Crystal  Symmetry  System  Theory  Result
TaIrNiAl  R3m, no. 160  -  N12  electronic density of states near the Fermi level (within about 0.4 eV) 0.770 states/eV per atom
Si4Ge3C  P-43m, no. 215  -  r2SCAN  electronic density of states near the Fermi level (within about 0.4 eV) 0.070 states/eV per atom; ΔH_mix relative to SiC (F-43m) and SiGe (F-43m) 284.2 meV per atom
Ni8AgAu  P2/m, no. 10  -  PBEsol+SOC  electronic density of states near the Fermi level (within about 0.4 eV) 1.431 states/eV per atom; largest local spin magnetic moment μ_spin 0.667 μB; largest absolute orbital contribution to an atom's magnetic moment 0.056 μB
RuZr  R-3m, no. 166  -  SCAN+rVV10  electronic density of states near the Fermi level (within about 0.4 eV) 0.295 states/eV per atom
Zr5TaAl3C3  Cm, no. 8  -  HSE03  electronic density of states near the Fermi level (within about 0.4 eV) 0.357 states/eV per atom; ΔH_mix relative to Zr2AlC (R3m) and Ta2AlC (R3m) -8.636 meV per atom
La2Rh2Au  P2/m, no. 10  -  PBEsol  electronic density of states near the Fermi level (within about 0.4 eV) 0.632 states/eV per atom
Hf3Sc3Ru4Ga2  I4/mmm, no. 139  -  optB88-vdW  electronic density of states near the Fermi level (within about 0.4 eV) 0.346 states/eV per atom
Ca3LaAl8  P3m1, no. 156  -  HISS  electronic density of states near the Fermi level (within about 0.4 eV) 0.406 states/eV per atom
TaVCu6Zn4  I4/mmm, no. 139  under +1.2% shear between [110] and [001]  r2SCAN  electronic density of states near the Fermi level (within about 0.4 eV) 0.473 states/eV per atom; energy relative to the unstrained structure 0.573 meV per atom; shearing stress 1.205 GPa
VPd  P4/nmm, no. 129  -  PBEsol  electronic density of states near the Fermi level (within about 0.4 eV) 0.999 states/eV per atom; highest Γ-point phonon frequency of the simulation cell 261.2 cm^-1
La2Pt2Mg  C2/m  -  WC  electronic density of states near the Fermi level (within about 0.4 eV) 0.764 states/eV per atom
Ba3SrIn4N4  I4mm, no. 107  -  r2SCAN+SOC  electronic density of states near the Fermi level (within about 0.4 eV) 0.207 states/eV per atom; ΔH_mix relative to SrInN (P4/nmm) and BaInN (P4/nmm) 14.30 meV per atom
rock-salt ZrN  Fm-3m  -  HSE12s  electronic density of states near the Fermi level (within about 0.4 eV) 0.268 states/eV per atom
AgCuAlTe3  P1, no. 1  -  optB86b-vdW  electronic density of states near the Fermi level (within about 0.4 eV) 0.483 states/eV per atom
Ca6InGaO2  Fm-3m, no. 225  -  HSE12s  electronic density of states near the Fermi level (within about 0.4 eV) 0.462 states/eV per atom; highest Γ-point phonon frequency of the simulation cell 335.0 cm^-1
titanium ditelluride  Cm, no. 8  -  rVV10  electronic density of states near the Fermi level (within about 0.4 eV) 0.759 states/eV per atom